Formula  Symmetry  Case  Functional  Remark  Result
orthorhombic ordered In0.75Al0.25As0.5Sb0.5  Pmm2, #25  -  N12  -  volume 29.7 Å³/atom
hexagonal NbB2  P63/mmc, #194  constrained to the WB2 lattice  PET-OMAD-S (machine-learned potential)  -  bulk modulus 336 GPa
orthorhombic Ga5Sb2AsSe3  Pmm2, #25  -  HISS  -  theoretical smallest direct gap 1.349 eV
rhombohedral CdAl4P4Te  R3m, #160  -  PET-OMat-S (machine-learned potential)  -  formation energy -0.50 eV/atom
tetragonal WMnFeGa  P4222, #93  -  r2SCAN  -  lattice constant a 5.855 Å; lattice constant c 5.839 Å; density 12.09 g/cm³; mean distance to the nearest neighbour 2.522 Å; shortest distance from Mn to its first shell of neighbours 2.504 Å; longest distance from Mn to its first shell of neighbours 2.562 Å
C12H9NOS2  P21/c  at 1 GPa  HSE06+D3(BJ)  -  electron effective mass 3.45 m_e
cubic ordered Cd0.5Zn0.5Pd  Fm-3m, #225  -  rMS-RPBEl  -  density of states within about 0.2 eV of the Fermi level 0.417 states/eV per atom; mean Fermi velocity 7.711 10⁵ m/s
monoclinic ordered RbNaAuSb0.5P0.5  Pm, #6  -  LDA  doubtful: it includes the strain energy of another functional's geometry  formation energy -0.41 eV/atom
tetragonal Mn3Co4Pt  P-4m2, #115  -  PBEsol+DMFT  -  largest lasting moment of a d shell in the paramagnet 2.868 μB; largest instantaneous moment of a d shell 3.226 μB
orthorhombic Ti4MoGeSi2  Cmmm, #65  -  LDA  doubtful: it includes the strain energy of another functional's geometry  energy relative to the Imm2 order -55.32 meV/atom
trigonal ordered Mg0.5Zn0.5O  P3m1, #156  -  PBEsol  -  formation energy -2.10 eV/atom
tetragonal Cs2MnF4  I4/mmm, #139  -  PBEsol+SOC  -  magnetic moment 0.00 μB/atom